Simulation summary

Within rev-vdW-DF2, the band of the wag of SH2 bonded to Zn (mixed with the rock of SH2 bonded to Zn; the lower in wavenumber of 2 such; one mode per cell) at the reacting site after the step S-H* + HfCl4 → S-HfCl3* + HCl on zinc-blende ZnS(110), with one H2S for each top Zn, a third of them split into SH and H (1.2 nm² cell) (remark: the product may have lower forms) is found to have a harmonic wavenumber of 456 cm-1.

Within r²SCAN-D4/SMD//B3LYP-D4, hydrolytic cleavage of the hafnium–oxygen bond of the HfO2 model compound Hf(OH)3-OHf(OH)3 by H3O⁺ in aqueous acid (6 further explicit waters, etchant at 1 mol/L, hydrolysis) (remark: this method missed its lab check; the metal has fewer neighbors than in many solids, so may react far more easily than its film; the metal may hold too few waters; ωB97M-V's barriers on metals are below measured ones; forms with a further bridge, which can be much lower, were left out) is found to have a Gibbs energy barrier at 25 °C (largest rise from the reactants or any minimum reached first) of 58.0 kJ/mol and a log10 of the Eyring rate per bond in s⁻¹ (25 °C, 1 mol/L of etchant) of 2.6.

MoCl4 adsorbed on the Si-terminated Mo3Si(110) surface precovered with 8.9 Si atoms/nm² (1.35 nm² cell) was studied in optB88-vdW//rev-vdW-DF2 (remark: the same calculation in rev-vdW-DF2 missed its lab check on clean surfaces; it may split as it lands), where its change in adsorption energy from the clean surface (positive if weaker) equals 1.08 eV.

Within ωB97M-V/SMD//B3LYP-D4, Si–Si scission by aqueous N(CH3)4⁺/OH⁻ in SiH(SiH3)(OH)-SiH3 (Si cluster model) (3 further explicit waters, etchant at 1 mol/L, its parts already together, associative path) (remark: this method missed its lab check) is found to have an electronic energy of the product complex relative to the separated reactants of -169.4 kJ/mol.

Hf0.25Zr0.75O2:Ti (Pca2₁, Ti on 6.25% of cation sites) (stress-free, one quasi-random Zr23Hf7Ti2O64 cell) was studied in DFT (LDA), where its mean static permittivity (at fixed strain) equals 25.6, its static permittivity along the long axis a (at fixed strain) equals 22.2, its static permittivity along b (at fixed strain) equals 28.4 and its static permittivity along the polar axis c (at fixed strain) equals 26.2.

Within LAK on r²SCAN geometries, an O atom (bonded to 2 Ga and 1 Zn; 3.22 Å from the defect) at an O vacancy (charge 0; the missing O was bonded to 2 Ga and 2 Zn; nearest metals Ga at 1.2 Å, Ga at 1.6 Å, Zn at 2.4 Å, Zn at 2.4 Å and Zn at 3.4 Å) in non-crystalline Ga-Zn oxide of metal composition Ga:Zn = 1:1 (remark: such values missed their lab check; a learned potential made the glass) is found to have a quadrupole coupling C_Q of ¹⁷O of 5.07 MHz.

The band of the C-C stretch of CH3 bonded to C (mixed with the skeletal bend at SiH2 bonded to N and O; bend of OH bonded to Ga and In; the 3rd highest in wavenumber of 3 such; one mode per cell) at the reacting site before the step O-H* + O-SiH2(NHtBu)* → (O)2SiH2* + tBuNH2 (earlier: SiH2(NHtBu)2 binds at O-H and loses NHtBu as tBuNH2) on amorphous InGaZnO4 surface model (OH coverage = 6.9 nm⁻²) (1.2 nm² cell) was studied in r²SCAN+rVV10 (remark: one small patch, and a learned potential made the glass), where its mean length of the stretching bonds equals 1.529 Å, its Cartesian force constant between the bond's two atoms (along the bond) equals 16.8 eV/Å² and its share of the named motion in the band equals 24 %.

the intermediate in H3PO4-assisted hydrolysis of the Si-O bond of Si(OH)3-OSi(OH)2F, a SiO2 cluster model, in aqueous solution (3 further explicit waters, etchant at 1 mol/L, associative path; at this point: adduct) was studied in B3LYP-D4/C-PCM, where its Si-O distance (bond to the leaving group) equals 1.657 Å.

Within HSE06 on r²SCAN geometries, a recoiling Se atom in tungsten diselenide (WSe2) (2H polytype, bonded to 3 W, 150-atom cell at 0 K, at r2SCAN+rVV10's lattice, kicked along [0.7 0.3 -1 0.48], 31° from pointing at a bonded neighbour, on a line that passes 0.9 Å from the Se atom 4.6 Å ahead, one trajectory after a recoil of 67.5 eV) (remark: not checked against measurements) is found to have a potential energy over the perfect crystal's (at the trajectory's highest frame) of 53.42 eV.

An O atom (bonded to 4 Zn at 1.91 to 2.03 Å) in non-crystalline In-Zn oxide of metal composition In:Zn = 1:5 (defect-free, quenched sample 4) was studied in LAK on r²SCAN geometries (remark: such values missed their lab check; a learned potential made the glass), where its quadrupole coupling C_Q of ¹⁷O equals 2.57 MHz.

Within harmonic transition-state theory on rev-vdW-DF2, the reaction Ru(acac)3* → Ru(acac)2* + acac* on Al-terminated RuAl(100) precovered with 4.3 C2H5 per nm² (1.61 nm² cell, acac: acetylacetonate) (remark: this method missed its lab check on clean surfaces' barriers; a lower path may have been missed; only an estimate, as no saddle converged; may be too fast, as any rise to the separated fragments isn't counted) is found to have a log10 of the forward rate constant in s⁻¹ (200 °C) of -6.7, a log10 of the forward rate constant in s⁻¹ (300 °C) of -3.2, a log10 of the forward rate constant in s⁻¹ (400 °C) of -0.8 and a log10 of the reaction probability per collision from the gas (300 °C, if the layer doesn't block it) of -20.6.

the reaction SiH3N(CH3)2* → SiH2N(CH3)2* + H* on Si-terminated tetragonal MoSi2(112) precovered with 5.6 I per nm² (1.24 nm² cell) was studied in harmonic transition-state theory on rev-vdW-DF2 (remark: this method missed its lab check on clean surfaces' barriers; the surface itself rearranges; the layer rearranges into a higher form than its reference, and a lower one may exist; the search may have missed a lower arrangement of the layer; any barrier to entering the layer is left out; may be too fast, as any rise to the separated fragments isn't counted), where its log10 of the reaction probability per collision from the gas (300 °C, if the layer doesn't block it) equals -7.8.

An ordered monolayer of the sulfonic acid C6H6O3S (R-SO3H → RSO3* + ½ H2, R = phenyl) on clean Pt(111) single-crystal surface (3.75 molecules per nm², 1 per cell) was studied in rev-vdW-DF2 (remark: not checked against measurements), where its work function of the uncoated surface equals 5.98 eV.

W substituting for Hf paired with Al substituting for Hf (WHf–AlHf) in baddeleyite-type hafnium oxide (charge -2, spin 3/2, about C1 symmetry, nucleus: W with 6 O at 2.02 to 2.23 Å, part of the defect and with the most spin) was studied in DD-PBE0 on HSE06 geometries (remark: transition-metal guests' couplings missed their lab check; the orbital term is left out, and may be large; the isotropic part lacks core polarization), where its axial ¹⁸³W hyperfine coupling b (A∥ = a + 2b) equals 1.80 MHz.

the elementary step SiH3N(CH3)2* → SiH2N(CH3)2* + H* on NiSi2(111) (Si termination) with CH2CHCH2 pre-adsorbed at 5.2 per nm² (1.15 nm² cell) was studied in harmonic transition-state theory on optB88-vdW//rev-vdW-DF2 (remark: the same calculation in rev-vdW-DF2 missed its lab check on clean surfaces' barriers; the layer has a lower arrangement that the search missed; the surface itself rearranges; the search may have missed a lower arrangement of the layer; the barrier may be too low, as DFT didn't follow the whole path; may be too fast, as any rise to the separated fragments isn't counted), where its log10 of the reaction probability per collision from the gas (300 °C, if the layer doesn't block it) equals -16.7.

Within ωB97M-V//ωB97X-D3(BJ), the gas-phase oxidative addition RuCl2(CO)2 + H2O → RuH(OH)Cl2(CO)2 is found to have a Eckart tunneling factor at the highest transition state (100 °C) of 1.8, a Eckart tunneling factor at the highest transition state (200 °C) of 1.4, a Eckart tunneling factor at the highest transition state (300 °C) of 1.3 and a Eckart tunneling factor at the highest transition state (400 °C) of 1.2.

The band of the rock of NH2 bonded to Al (mixed with the Al-N stretch of NH2 bonded to Al; 4 modes per cell) at the reacting site before the step N-H* + Hf(NMe2)4 → N-Hf(NMe2)3* + HNMe2 on AlN(10-10) surface with each top-layer Al capped by one NH2 and each top-layer N by one H (0.9 nm² cell) was studied in r²SCAN+rVV10 (remark: less sure, as it couples to atoms that were held), where its share of the named motion in the band equals 59 %.

Within B3LYP-D4/C-PCM, the intermediate in the aqueous cleavage of the Si-C bond of SiF3-CH2NH2 (a cluster model of a low-k film, as made or after a plasma) by acid hydrolysis with H3O⁺ (3 further explicit waters, etchant at 1 mol/L, associative path; at this point: adduct) is found to have a Si-C distance (bond to the leaving group) of 1.921 Å.

an O vacancy near the interface of m-HfO2(001) on a-SiO2 (2.2 Å into the amorphous SiO2 from interface 1, total charge 0, reaction: among the atoms of Si-Si + HCl, a step that breaks Si-Si and Cl-H and forms Hf-Cl, Hf-O, Si-Cl, Si-O and Si-H) was studied in HISS (remark: one path at one site in one model; a more direct path may be much lower; HSE06 and r2SCAN have different tops; r2SCAN's zero-point terms may not suit the hybrids; not checked against measurements), where its energy of the transition state relative to the neutral site alone and HCl in the gas equals 1.01 eV.

Within DFT-HSE06, S substituting for O (SO) in zinc oxide (ZnO) (in its lowest form at each charge) (remark: not checked against measurements) is found to have a change in formation energy at a hydrostatic volume change of -1.5% (charge 0) of 169 meV, a change in formation energy at a hydrostatic volume change of +1.5% (charge 0) of -164 meV, a change in formation energy at -2% biaxial strain in the (001) plane (charge 0) of 220 meV, a change in formation energy at +2% biaxial strain in the (001) plane (charge 0) of -224 meV, a change in formation energy at -1% strain under uniaxial stress along [100] (charge 0) of 30 meV and a change in formation energy at +1% strain under uniaxial stress along [100] (charge 0) of -32 meV.

The band of the umbrella of CH3 bonded to Si (one mode per cell) at the reacting site before the step SiMe3* → SiMe2* + Me* (earlier: SiMe3(NMe2) dissociates at its bond to NMe2) on uncovered (0001) face of ruthenium (1.0 nm² cell) was studied in rev-vdW-DF2 (remark: such values missed their lab check in r2SCAN+rVV10), where its harmonic wavenumber equals 1203 cm-1.

Within DFT-r2SCAN, an O atom (bonded to 2 In and 2 Zn; 3.39 Å from the defect) at interstitial H (charge +1; as a hydroxyl; nearest metals Zn at 2.4 Å, Zn at 2.5 Å, Zn at 2.5 Å, In at 2.6 Å and Zn at 2.6 Å) in amorphous In-Zn oxide (In:Zn = 1:2) (remark: such values missed their lab check; a learned potential made the glass) is found to have a quadrupole coupling C_Q of ¹⁷O of 2.18 MHz and a field-gradient asymmetry η of 0.73.

Within HSE06 on r²SCAN geometries, I_S-doped cubic ZnS (F-43m) at 3.12% S-site occupancy (8.0×10^20 cm^-3) (periodic array of neutral dopants, at the undoped r2SCAN lattice, no spin-orbit coupling) (remark: this method missed its lab check) is found to have a calculated change in the band gap on doping (between the host-like band edges) of -0.091 eV.

The O atom (of those within 4 Å) whose 1s level changes most at an O vacancy (charge 0) in amorphous In-Ga oxide (In:Ga = 2:1) was studied in LAK with a full core hole on r²SCAN geometries (remark: such values missed their lab check; a learned potential made the glass; some sites may ionize in a larger cell; some sites aren't minima in HSE06; some sites include a lasting rearrangement of the glass), where its onset of the O K-edge absorption (where the cross-section reaches 0.25 Mb, with 1 eV broadening, calibrated to ZnO's measured peak, mean over the 8 sites where it's bonded to 3 In and 1 Ga) equals 531.50 eV, its onset of the O K-edge absorption (where the cross-section reaches 0.25 Mb, with 1 eV broadening, calibrated to ZnO's measured peak, mean over the 3 sites where it's bonded to 4 In) equals 531.14 eV, its onset of the O K-edge absorption (where the cross-section reaches 0.25 Mb, with 1 eV broadening, calibrated to ZnO's measured peak, mean over the 5 sites where it's bonded to 1 In and 2 Ga) equals 532.09 eV, its centroid of the O K-edge absorption (over 528 to 548 eV, with 1 eV broadening, calibrated to ZnO's measured peak, mean over 29 sites) equals 538.41 eV, its centroid of the O K-edge absorption (over 528 to 548 eV, with 1 eV broadening, calibrated to ZnO's measured peak, lowest of 29 sites) equals 537.65 eV and its centroid of the O K-edge absorption (over 528 to 548 eV, with 1 eV broadening, calibrated to ZnO's measured peak, highest of 29 sites) equals 538.86 eV.